Simulation summary

[DFT (r2SCAN)] tetragonal Cs2F2I4Re (space group I4/mmm): CBM effective mass = 1.08 m_0
[rev-vdW-DF2] 2H-Se2W, +1.12% shear strain between [1-100] and [11-20] (remark: doubtful): CBM effective mass = 0.48 m_0
[rev-vdW-DF2] orthorhombic S3W (space group Pbcn), at 0.5 GPa: CBM effective mass = 0.37 m_0
[DFT (r2SCAN)] monoclinic AlInS2 (space group Cm): CBM effective mass = 0.26 m_0
[LAK] trigonal HfLaO6Sb (space group P312): CBM effective mass = 0.52 m_0
[r2SCAN+D3(BJ)] C16H10HgN4O2 (space group P-1): CBM effective mass = 1.04 m_0
[rVV10] tetragonal CClN (space group I4mm): CBM effective mass = 0.89 m_0
[optB86b-vdW] PbHfO3 (space group P4mm): CBM effective mass = 0.31 m_0